| Formula | Symmetry | System | Functional | Remark | Result |
|---|---|---|---|---|---|
| FeTi2O5 (iron dititanate) | C2/c | - | r2SCAN | - | E_f -2.8 eV/atom |
| Bi3 In1 O6 | R-3 | Ni interstitial | the study of a defect (r²SCAN, against HSE06's band edges) | - | defect formation energy at mid-gap under the most favorable growth conditions 1.18 eV; midgap interstitial formation energy E_form relative to the elemental phase 0.98 eV |
| Al2 O8 Sr4 | P21/c | - | r2SCAN | - | mean atomic volume 15 A^3/atom |
| M-gadolinium tantalate | - | - | r2SCAN | - | incompressibility 158 GPa |
| HfTi2Ge | P42/n | - | r2SCAN | - | magnetization M 0.0 μ_B/atom |
| Bi2 S1 Se2 | R-3m | - | r²SCAN, over all directions | - | conduction-band effective mass 0.17 m0 |
| Se5 Zr1 | Cmcm | - | r²SCAN+D4 | - | incompressibility 28 GPa |
| Nb25 S48 | Cm | (2 0 -1) surface | r2SCAN | - | hydrogen adsorption energy calculated with the r²SCAN functional -0.75 eV |
| MgPd6In | I4mm | - | r2SCAN | - | theoretical band gap Eg 0.0 eV |
| CaMgO2 (calcium magnesium oxide) | R-3m | - | HSE06 | - | theoretical band gap Eg 6.1 eV |
| B2 Mn1 O6 Zr1 | R-3 | neutral vacancy on the O sublattice | r²SCAN+U | - | net magnetic moment of the vacancy supercell relative to the pristine supercell 0.00 Bohr magnetons |
| Cd4OS3 | Pmn21 | - | HSE06+D3 | - | theoretical minimum direct band gap 1.84 eV; theoretical fundamental gap including spin–orbit effects 1.83 eV; density 5.30 g cm⁻³; decomposition energy ΔEd (compound minus competing phases) 36 meV per atom |
| O10 Sr1 V4 | P-1 | - | r²SCAN+rVV10 | - | mean atomic volume 13 A^3/atom |
| Ba3 In2 O6 | I4/mmm | - | r²SCAN with spin-orbit coupling | - | Rashba contribution to the spin texture at the conduction band edge (r2SCAN) 0.00 %; ΔE_valley (VBM, r2SCAN) 0.000 meV |
| Al1 C1 Ta3 | Cmcm | dilute As solute | r2SCAN | - | enthalpy of solution of As -0.77 eV; solution enthalpy ΔH_sol of As at the solid solubility limit 0.27 eV; ΔV_rel(As) -1.3 Å^3 |
| N6 Ta1 Ti5 | C2/m | (1 3 1) surface | r2SCAN | on (131), O next to Ta, H to N and Ta | r2SCAN E_act for H2O_ads dissociation 0.33 eV; H2O dissociation TS energy (r2SCAN) -0.371 eV |
| Cu2MgSnS4 (copper magnesium tin sulfide) | I-4 | (2 1 3) surface | r2SCAN | may be polar | surface energy γ 0.6 J/m² |
| L12 MnNi3 | Pm-3m | double counting: fixed, kelvin: 1000 | r²SCAN+DMFT at 1000 K with a fixed double counting | - | relative DMFT spectral weight of the magnetic ions at the poorer gap edge (taken as 0 for no gap or a gap set by a wide band) 0.00 % |
| Al2 Ni1 Y1 | Cmcm | - | PBEsol | - | E_f -0.7 eV/atom |
| Cu4 Sn4 Y3 | Immm | - | r²SCAN+rVV10 | - | E_f -0.6 eV/atom |
| N6S5 (pentasulfur hexanitride) | C2/c | - | HSE06 | - | theoretical minimum direct band gap 3.24 eV |
| Al1 Ga1 S4 Sr1 | P4/nbm | - | r2SCAN | - | mean atomic volume 24 A^3/atom |
| Ag1 Ba7 Ga5 Se15 | P31c | - | HSE06 | - | theoretical minimum direct band gap 3.04 eV |
| Pd5 Sb1 Se1 | P4/mmm | - | r2SCAN | - | theoretical band gap Eg 0.0 eV |
| As1 In2 P1 | P-4m2 | Ne interstitial | r²SCAN+rVV10 | - | binding energy Eb of one inserted Ne atom -1.02 eV; effective volume of one added neon atom 8.8 Å^3; Δμ_tot of the cell upon incorporation of a single Ne atom 0.00 Bohr magnetons |
| Cr11 Sb1 Si24 | F222 | - | r²SCANh | - | density 5.25 g cm⁻³; decomposition energy ΔEd (compound minus competing phases) 263 meV per atom |
| CeRhAsN | P4/nmm | - | r2SCAN | - | density 8.02 g cm⁻³; decomposition energy ΔEd (compound minus competing phases) -107 meV per atom; atomization energy per atom 5.54 eV/atom; density of states at the Fermi level 0.62 per eV per atom |
| Ca2 H1 Sb1 | P4/nmm | (2 1 1) surface | r2SCAN | - | surface energy γ 0.7 J/m² |
| Cu2 Hg1 In2 S5 | C2221 | - | HSE06 | - | theoretical band gap Eg 0.9 eV |
| Ag4TeS5 | P-1 | - | r²SCANh | - | theoretical band gap Eg 1.7 eV |
| α-MnMoO4-type chromium orthovanadate | C2/m | (1 1 0) surface | r²SCAN+U | - | surface energy γ 0.7 J/m² |
| Ga3 Ir1 Tb1 | Pnma | - | r2SCAN | - | density 9.99 g cm⁻³; decomposition energy ΔEd (compound minus competing phases) 61 meV per atom; density of states at the Fermi level 0.33 per eV per atom |